Simulation summary

YTa3O9 (space group P21/m); DFT-r2SCAN; calculated smallest direct band-gap energy E$_{g}$,dir: 4.06 eV